Computed values

Within r2SCAN meta-GGA, the recoil ejection of TiO from the surface of initially bare TiN(100), then modified (added O: 8.4 per nm²) (kick along the outward normal to the group TiO as a whole with ligands that it shared with its neighbours, which has 5 Ti-N and 1 O-Ti bonds to the surface and whose Ti lies 1.80 Å below the highest atom, 0.71 nm² cell at 0 K) (remark: not checked against measurements) is found to have an energy to remove a neutral TiO fragment to infinity without any relaxation of 10.22 eV.
Within r²SCAN ΔSCF on r²SCAN+rVV10 geometries, a surface O atom (bonded to H and Hf, and to Zn of the adsorbate; level with the adsorbate-free surface's top heavy atom) beside the adsorbed product of the step O-H* + ZnEt2 → O-ZnEt* + C2H6 on hydroxylated monoclinic HfO2(-111), with 2.3 terminal OH, 2.3 bridging OH and 2.3 H2O per nm² (coverage 0.76 per nm²) (remark: its lab check passed, but had no case like this; the product may have lower forms) is found to have an O 1s core-level binding energy (CLBE, from the surface's pre-adsorption vacuum level, aligned to one measured peak) of 536.00 eV, an O 1s CLS relative to the substrate component of 1.26 eV, an O 1s XPS shift due to initial-state effects, measured from the substrate's own peak of 0.15 eV and a final-state relaxation term in BE(O 1s) − BE(substrate O 1s) of 1.11 eV.
The reaction Si-CH3 + HBr → Si-Br + CH4 of one molecule with one Si-CH3 bond in organosilicate glass (SiCOH) with CH3/Si = 1 (Si$_{22}$C$_{22}$O$_{33}$H$_{66}$ model) (lowest identified by screening such bonds) was studied in PBE0-D3(BJ) on r²SCAN+rVV10 geometries (remark: the same calculation in r2SCAN+rVV10 missed its lab check on reaction energies; the glass is a bond-switching model), where its E(reacted glass) + E(gas-phase by-product) − E(pristine glass) − E(gas-phase reactant) equals -1.19 eV.
the gas-phase dissociation Ni(OH)(dmap) → Ni(OH) + dmap (dmap: 1-dimethylamino-2-propoxo) was studied in PBE0-D3(BJ)//ωB97X-D3(BJ) (remark: not checked against measurements), where its bond dissociation energy D_0 equals 4.32 eV.
Within r2SCAN meta-GGA, an O₂Si≡Si• centre near the SiO$_{2}$/Si(110) interface (1.4 Å into the amorphous SiO2 from interface 1, total charge 0, reaction: Si-H + NH3 → Si-NH2 + H2) (remark: one path at one site in one model; an end point may not be fully relaxed; the path dips below its start; not checked against measurements) is found to have a ΔE$_{rxn}$ of -1.24 eV.
Within HSE06 hybrid DFT, interstitial H near the interface of pseudomorphic Si on Si0.75Ge0.25(001) (6.8 Å deep in the Si from interface 1, bonds to 2 Si at charge +1 vs. 1 Si at charge -1) (remark: one site in one model; its depth differs with its charge; this method missed its lab check; includes rebonding) is found to have a ΔQ between the relaxed geometries of charge states +1 and -1 of 6.1 amu^½ Å.
Within optB88-vdW//rev-vdW-DF2, the reaction MoHCp(CO)3* → MoHCp(CO)2* + CO* on Mo(110) precovered with 11.4 O per nm² (A = 1.75 nm²) (remark: the same calculation in rev-vdW-DF2 missed its lab check on clean surfaces' barriers; a bond is so stretched that an adsorbate may be little more than its pieces; it may split as it lands; the layer has a lower arrangement that the search missed) is found to have an activation energy from the adsorbed reactant of 0.49 eV.
O on C's site next to S on C's site in 4H-SiC (P63mc) (4H polytype, charge +2, on the C site with 4 Si at 1.89 Å) was studied in r2SCAN meta-GGA (remark: such values missed their lab check; the frozen core may make Si's shifts 10 to 20% too large), where its ΔE$_{B}$(Si 2p) w.r.t. perfect bulk (initial-state approx., 1 atom, 1.7 Å from defect center) equals 1.47 eV, its mean Si 2p BE shift vs. defect-free bulk in the initial-state approximation (2 atoms 2.5 Å from the defect centre, lower-valued of 2 groups at this distance) equals 1.27 eV, its Si 2p BE(defective) − BE(pristine), initial state only, 2-atom mean for the higher-valued of 2 kinds of site at 2.5 Å from the defect centre equals 1.50 eV, its initial-state Si 2p core-level binding-energy shift relative to the perfect crystal (single atom 3.5 Å from the defect center, lower value of the 2 inequivalent sites at that distance) equals 0.37 eV and its Si 2p BE(defective) − BE(pristine), initial state only, single atom, higher-valued of 2 kinds of site at 3.5 Å from the defect centre equals 1.21 eV.
Within transition-state theory on HSE06-D3(BJ)//r²SCAN+rVV10 with a ωB97M-V cluster correction, the reaction O-Y(MeCp)2* + H2O → O-Y(MeCp)(OH)* + MeCpH (co-reactant's ligand exchange; following O-H* + Y(MeCp)3 → O-Y(MeCp)2* + MeCpH; the grafted Y is bonded to one O and one OH of the surface) on hydroxylated α-cristobalite SiO$_{2}$(101) (single silanols, 4.9 OH/nm²) (simulation cell of area 1.63 nm²) (remark: r2SCAN+rVV10 missed its lab check on barriers; the products lie above the transition state) is found to have a base-10 logarithm of the forward reaction rate (s⁻¹ per vacant site) for the gaseous reactant at 1 Torr and 200 °C of 1.4, a base-10 logarithm of the forward reaction rate (s⁻¹ per vacant site) for the gaseous reactant at 1 Torr and 300 °C of 1.6, a base-10 logarithm of the forward reaction rate (s⁻¹ per vacant site) for the gaseous reactant at 1 Torr and 400 °C of 1.7, a common logarithm of the rate coefficient in s⁻¹ for reaction from the adsorbed state at T = 100 °C of -1.2, a common logarithm of the rate coefficient in s⁻¹ for reaction from the adsorbed state at T = 200 °C of 1.6 and a common logarithm of the rate coefficient in s⁻¹ for reaction from the adsorbed state at T = 300 °C of 3.5.
Within r²SCAN+rVV10, Sr/Ta co-doped tetragonal Hf$_{0.5}$Zr$_{0.5}$O$_{2}$ (P42/nmc) with 6.25% Sr and 12.5% Ta on the cation sites (stress-free, Hf$_{13}$Zr$_{13}$Ta$_{4}$Sr$_{2}$O$_{64}$ SQS supercell, one configuration) (remark: not checked against measurements; the tetragonal cell is distorted, and is tetragonal only on average) is found to have a VRH bulk modulus of 227 GPa and a G$_{VRH}$ of 81 GPa.
Within DD-PBE0 on HSE06 geometries, the C$_\text{Ge}$–H$_\text{i}$ pair in germanium (at the measured lattice, charge 0, spin 1/2, about C3v symmetry, nucleus: Ge with 4 Ge at 2.41 to 2.45 Å, 2.41 Å from the atom with the most spin, mean of 3 alike) is found to have a N↑ − N↓ in the atom's Voronoi cell of 0.024 electrons.
Within RPBE//rev-vdW-DF2, the reaction Al(CH3CH(CH2)CH3)2(iPr-amd)* → Al(CH3CH(CH2)CH3)2* + iPr-amd* on Al/Cu-terminated θ-CuAl2(101) (iPr-amd: N,N'-diisopropylacetamidinate) (remark: the surface itself rearranges) is found to have an E$_{TS}$ relative to the gas-phase reactant of 1.56 eV.